Q: What does GGA-PBEsol give for B atoms dispersed at random in the lattice interstices of rhodium metal (Rh) (space group Fm$\bar{3}$m) (2.9 for every 100 atomic sites of the perfect crystal)?
A: The typical nearest-neighbor distance d(B–B) is 4.60 Å, the typical interatomic distance from boron to the closest rhodium atom is 2.02 Å and the typical nearest-neighbor distance d(Rh–Rh) is 2.62 Å.